First-principles data

Q: What does DFT (r2SCAN) give for Cr migration by the interstitial mechanism in Ti2CN [I41/amd] (an ordered alloy)?
A: The chromium Bader net charge in the minimum-energy state is 0.82 e, the μ(Cr) in the lowest-energy state is 0 μB, the ΔV_rel (ground state) is 17.5 Å^3, the nearest chromium-nitrogen separation in the lowest-energy state is 1.82 Å, the nearest chromium-carbon separation in the lowest-energy state is 1.83 Å and the nearest chromium-titanium separation in the lowest-energy state is 1.90 Å.

Task: estimate the DFT (r2SCAN) result for Cr_{Ta} in TaN (tantalum(III) nitride) [#187].
Answer: Bader charge on Cr 1.03 e, magnetic moment on the Cr atom 1.95 μB, relaxation volume -3.0 Å^3, shortest chromium-nitrogen distance 2.16 Å and shortest chromium-tantalum distance 2.79 Å